Al₃RuSc₃Ge₂ (space group No. 189) by r2SCAN -> average Sc Bader charge 1.54 e, average Ru Bader charge -4.07 e, average Al Bader charge 1.41 e, average Ge Bader charge -2.39 e
Zn₃Pt₄Sr₂Sb (space group No. 115) by r2SCAN -> platinum 5d occupation number per atom 9.3, occupied Pt 5d band center relative to the Fermi level -3.16 eV, zinc 3d occupation number per atom 10, occupied Zn 3d band center relative to the Fermi level -7.18 eV, antimony 5s occupation number per atom 1.7, occupied Sb 5s band center relative to the Fermi level -10.04 eV